Simulation summary

optB88-vdW//rev-vdW-DF2 gives NH2* + O* → NH* + OH* on Ru(10-15) (remark: the same calculation in rev-vdW-DF2 missed its lab check) an activation energy relative to the separately adsorbed reactants of 1.50 eV.
rev-vdW-DF2 predicts that CH2CCCCH* + O* → CHCCCCH* + OH* on Mo(110) (remark: this method missed its lab check) has an activation energy relative to the separately adsorbed reactants of 1.47 eV.